Q: What does GGA-PBEsol give for ScInAl2N4 (C2/m)?
A: The calculated band gap Eg is 1.93 eV.

Task: estimate the HSE result for orthorhombic ordered CaSe0.25Te0.75 (Cmmm, orthorhombic) (remark: without LO-TO splitting).
Answer: maximum zone-center phonon frequency (no LO-TO splitting) 240 cm⁻¹